Calculated properties

r²SCAN predicts that the point defect P<sub>O</sub> in α-TeO<sub>2</sub> (space group P4<sub>1</sub>2<sub>1</sub>2, no. 92) (remark: this charge state isn't settled) has a Q<sub>Bader</sub>(P), q = +3 of 2.97 e and a Q<sub>Bader</sub>(P), q = +1 of 2.95 e.
PBEsol ΔSCF on r²SCAN+rVV10 geometries predicts that a surface Ir atom (bonded to 9 Ir, and to C of the adsorbate; 0.1 Å above the adsorbate-free surface's top heavy atom) beside the adsorbed product of the step OMe* → H2C=O* + H* (earlier: OMe is adsorbed alone) on bare Ir(111) (coverage 0.98 per nm²) (remark: the product may have lower forms) has a binding energy of the Ir 4f7/2 photoemission line (zero at the Fermi level, calibrated using one measured line) of 60.45 eV and a binding energy offset of the iridium 4f7/2 photoemission peak from the substrate's own peak of -0.35 eV.
r²SCAN gives interstitial He at the core of the basal 90° Shockley partial dislocation with Si core atoms in SiC (space group P6<sub>3</sub>mc, no. 186) (4H polytype, Burgers vector 1/3⟨1-100⟩, line along ⟨11-20⟩, glide plane (0001), core structure: glide set, with the single-period reconstruction, one defect per 12.3 Å of line) a d<sub>NN</sub>(He) at the dislocation core, q = 0 of 2.13 angstrom, a Loewdin partial charge of the helium atom at the dislocation core, for overall defect charge 0 of 0.09 e, a lowest-energy site to core center distance (q = 0) of 2.5 angstrom and a percentage excess in Voronoi volume, in the pristine core, at its preferred site in charge state 0 of 2.9 %.
r²SCAN+rVV10//rev-vdW-DF2 gives the elementary step HCHO* ⟶ CH<sub>2</sub>* + O* on a Ru(0001) surface precovered with hexafluoroacetylacetonate at 1.3 nm⁻² (1.59 nm² cell, hfac: hexafluoroacetylacetonate) (remark: the same calculation in rev-vdW-DF2 missed its lab check on clean surfaces' barriers; any barrier to entering the layer is left out) an E<sub>TS</sub> relative to the gas-phase reactant of -0.74 eV.
PW6B95-D3(BJ)//ωB97X-D3(BJ) gives the gas-phase ligand exchange Al(CH3)2Cl + Si(CH3)3(N(CH3)2) → Al(N(CH3)2)(CH3)2 + SiCl(CH3)3 (remark: not checked against measurements) an enthalpy change of the reaction at 298 K of 16.5 kJ/mol.
CCSD(T)//ωB97X-D3(BJ) gives the bimolecular gas-phase exchange CuCl + GeH<sub>4</sub> → CuH + GeH<sub>3</sub>Cl (remark: not checked against measurements; the saddle lies below the separated products; its basis overbinds saddles with such heavy atoms, so the barrier is probably too low) an enthalpy barrier at 298 K with respect to the free reactants on the singlet potential energy surface of 6.0 kJ/mol.
rev-vdW-DF2 gives the reaction Al(CH3CH(CH2)CH3)(MeCp)* → Al(CH3CH(CH2)CH3)* + (MeCp)* on Al/Sc-terminated Al3Sc(111) (remark: this method missed its lab check; no saddle, as the path falls straight to the products) a barrier along the proposed path, relative to the adsorbed reactant of 0.11 eV.
harmonic transition-state theory on rev-vdW-DF2 predicts that the reaction Cu(hfac)(cod)* → Cu(CF3C(O)CC(CF3)O)(cod)* + H* on Al-terminated θ-CuAl2(001) precovered with 3.8 CH3 per nm² (1.83 nm² cell, cod: 1,5-cyclooctadiene, hfac: hexafluoroacetylacetonate) (remark: this method missed its lab check on clean surfaces' barriers; the surface itself rearranges; a bond is so stretched that an adsorbate may be little more than its pieces; an adsorbed state may be short-lived; it may split as it lands; the search may have missed a lower arrangement of the layer; may be too fast, as any rise to the separated fragments isn't counted) has a 200 °C forward rate constant, log10(k/s⁻¹) of -11.0, a 300 °C forward rate constant, log10(k/s⁻¹) of -6.6 and a 400 °C forward rate constant, log10(k/s⁻¹) of -3.6.
r²SCAN on HSE06 geometries gives the Ge<sub>Al</sub>–Ti<sub>Al</sub> complex in wurtzite AlN (charge -1, spin 1/2, about Cs symmetry, nucleus: Al with 4 N at 1.80 to 1.91 Å, 3.05 Å from the atom with the most spin, mean of 2 alike) a ²⁷Al C<sub>Q</sub> of -6.22 MHz and a Voronoi spin population of the atom of 0.002 electrons.
RPBE on r²SCAN geometries gives Ni diffusion by exchange with a vacancy in HfC (hafnium carbide) (space group Fm-3m, no. 225) (occupying the Hf lattice site, associated with a missing Hf atom) (remark: not checked against measurements) a solute–vacancy binding enthalpy at 0 K (positive when the pair is bound) of 2.33 eV.
r²SCAN molecular dynamics predicts that the recoil ejection of Cl from the surface of HCl-modified Ge(100) (6.3 HCl nm⁻² added to the bare p(2×2) buckled-dimer surface) (PKA: outermost Cl with 1 Cl–Ge bond to the surface, E<sub>PKA</sub> = 4.796 eV, direction: outward normal, cell: 1.28 nm², temperature: 0 K, one trajectory) has a local magnetic moment in the atomic spheres of the Cl at 10.31 fs of 0.00 μ_B, a local magnetic moment in the atomic spheres of the Cl at 22.77 fs of 0.00 μ_B, a local magnetic moment in the atomic spheres of the Cl at 38.17 fs of 0.00 μ_B, a local magnetic moment in the atomic spheres of the Cl at 55.77 fs of 0.36 μ_B, a local magnetic moment in the atomic spheres of the Cl at 77.77 fs of 0.45 μ_B and a local magnetic moment in the atomic spheres of the Cl at 106.37 fs of 0.47 μ_B.
RPBE ΔSCF on r²SCAN+rVV10 geometries predicts that a surface W atom (bonded to 10 W, and to Al of the adsorbate; level with the adsorbate-free surface's top heavy atom; W-W 2.65 to 3.27 Å, W-adsorbate Al 2.66 Å; one of 2 alike) beside the adsorbed product of the step AlCl3 → AlCl2* + Cl* on adsorbate-free W(110) (at a coverage of 0.88/nm²) (remark: its lab check passed, but had no case like this; the product may have lower forms) has a binding energy of the W 4f7/2 photoemission line (zero at the Fermi level, calibrated using one measured line) of 30.91 eV and a binding energy offset of the tungsten 4f7/2 photoemission peak from the substrate's own peak of -0.48 eV.
HSE06-D3(BJ)//r²SCAN+rVV10 gives the ligand transfer F* + SiCl4 → Cl* + SiFCl3, which hands Cl to a top Hf atom (originally bonded to 6 F; already with 2 Cl in place of as many F) on (100)-oriented HfF<sub>4</sub> surface (cell area 1.52 nm²) (remark: r2SCAN+rVV10 missed its lab check on barriers; other bonds change too) a reverse activation barrier relative to the adsorbed products of 1.39 eV.
r²SCAN+rVV10 predicts that an unsupported thin film of zincblende ZnO (F-43m) cut parallel to (110), 10 cation layers thick (3 HF adsorbed per side per 58 Å², (2×2) surface unit cell, indices of the 4.5 × 4.5 × 4.5 Å bulk cell) (remark: not checked against measurements) has a surface excess stress parallel to the cell edge of length 6.43 Å (positive values indicate tension) of 2.17 N/m, a surface stress σ<sub>s</sub> perpendicular to the 6.43 Å cell vector (negative if compressive) of -0.22 N/m and a magnitude of the shear component of the surface stress along the 6.43 Å axis of 0.00 N/m.
HSE06 gives the N<sub>O</sub>–H<sub>i</sub> complex in InGaZnO<sub>4</sub> (indium gallium zinc oxide) (space group P2/m, no. 10) (ordered cation arrangement, at the O site with 2 Ga and 2 Zn nearest neighbours, mean distance 2.03 Å, net magnetization 1 μB in charge state +1 and 0 μB in charge state 0, metastable structure in charge state +1) (remark: one charge is never the lowest (negative U); the pair isn't bound at some charges; from an extrapolated curve; such barriers missed their lab check, and real ones can be far lower) an activation barrier for capture of an electron at charge +1, Marcus model of 1.67 eV and an E<sub>b</sub> (Marcus), hole capture, q = 0 of 0.08 eV.
rev-vdW-DF2 predicts that Ni(tmeda)Cl<sub>2</sub>* + AlH(CH<sub>3</sub>)<sub>2</sub>* → Ni(tmeda)Cl* + AlH(CH<sub>3</sub>)<sub>2</sub>Cl* over Al-terminated NiAl(100) (tmeda: tetramethylethylenediamine) (remark: this method missed its lab check; the barrier may be far too high, as the path may not begin at the reactant's lowest pose; only an estimate, as no saddle converged) has a ΔE‡ from the separately adsorbed reactants of 0.31 eV.